1. Sr₃La₃ScSe₈ (#166): DFT (r2SCAN) unit-cell edge length a 8.568 Å, unit-cell edge length c 21.55 Å
2. Pd₈SbTe₂, (100)-oriented film, roughly 7 angstroms thick, using the ordered phase's crystallographic axes, outermost tellurium atoms replaced by sulfur: DFT (r2SCAN) work function φ 4.8 eV